LaTbS3 (Pnma) by r2SCAN shifted to the HSE06 gap → refractive index at long wavelengths 2.61, electronic permittivity 6.80, refractive index at 589 nm 2.83, birefringence at long wavelengths 0.039, birefringence at 589 nm 0.048, onset of direct absorption at 1 per μm 2.41 eV
ordered Rb0.5K0.5ClF (I4mm) by r2SCAN shifted to the HSE06 gap → refractive index at long wavelengths 1.65, electronic permittivity 2.73, refractive index at 589 nm 1.69, birefringence at long wavelengths 0.532, birefringence at 589 nm 0.614, onset of direct absorption at 1 per μm 4.97 eV
Tl2PbFeBr6 (P-1) by r2SCAN+U+rVV10 shifted to the HSE06 gap → refractive index at long wavelengths 2.15, electronic permittivity 4.62, refractive index at 589 nm 2.25, birefringence at long wavelengths 0.050, birefringence at 589 nm 0.058, Abbe number 16
LiSn2IBr4 (C2/m) by r2SCAN+rVV10 shifted to the HSE06 gap → refractive index at long wavelengths 2.47, electronic permittivity 6.11, refractive index at 589 nm 2.69, birefringence at long wavelengths 0.310, birefringence at 589 nm 0.449, Abbe number 8.1
MgTe (P4/nmm) by r2SCAN+rVV10 shifted to the HSE06 gap → refractive index at long wavelengths 2.42, electronic permittivity 5.84, refractive index at 589 nm 2.58, birefringence at long wavelengths 0.051, birefringence at 589 nm 0.051, onset of direct absorption at 1 per μm 3.22 eV
RbFeP2O7 (P21/c) by r2SCAN+U shifted to the HSE06 gap → refractive index at long wavelengths 1.68, electronic permittivity 2.81, refractive index at 589 nm 1.71, birefringence at long wavelengths 0.029, birefringence at 589 nm 0.035, Abbe number 28
CsTl2Br2Cl (I4/mmm) by r2SCAN+rVV10 shifted to the HSE06 gap → refractive index at long wavelengths 1.98, electronic permittivity 3.90, refractive index at 589 nm 2.06, birefringence at long wavelengths 0.039, birefringence at 589 nm 0.060, Abbe number 16
KSnF3 (P-1) by r2SCAN shifted to the HSE06 gap → refractive index at long wavelengths 1.66, electronic permittivity 2.77, refractive index at 589 nm 1.71, birefringence at long wavelengths 0.045, birefringence at 589 nm 0.059, Abbe number 21
Tl3NpBr7 (Cm) by r2SCAN+rVV10 shifted to the HSE06 gap → refractive index at long wavelengths 2.16, electronic permittivity 4.66, refractive index at 589 nm 2.52, birefringence at long wavelengths 0.072, birefringence at 589 nm 0.381, onset of direct absorption at 1 per μm 2.04 eV
CsInVCl6 (P312) by r2SCAN+U+rVV10 shifted to the HSE06 gap → refractive index at long wavelengths 1.71, electronic permittivity 2.91, refractive index at 589 nm 1.75, birefringence at long wavelengths 0.035, birefringence at 589 nm 0.057, Abbe number 20
HgNpSnBr6 (P312) by r2SCAN+rVV10 shifted to the HSE06 gap → refractive index at long wavelengths 2.22, electronic permittivity 4.93, refractive index at 589 nm 2.16, birefringence at long wavelengths 0.046, birefringence at 589 nm 0.169, onset of direct absorption at 1 per μm 1.14 eV
Rb3OsBr2F6 (P-3m1) by r2SCAN shifted to the HSE06 gap → refractive index at long wavelengths 1.60, electronic permittivity 2.57, refractive index at 589 nm 1.64, birefringence at long wavelengths 0.008, birefringence at 589 nm 0.003, Abbe number 16